Simulation summary

Crystal  System  Functional  Remark  Energy of adsorption, negative when adsorption is favorable [eV]
SiH3 adsorbed on α-quartz SiO2(0001) with 9.7 × 10¹⁴ geminal silanols per cm²  molecularly adsorbed at 0.70 per nm²  ωB97M-V//r2SCAN+rVV10  the same calculation in r2SCAN+rVV10 missed its lab check  -0.21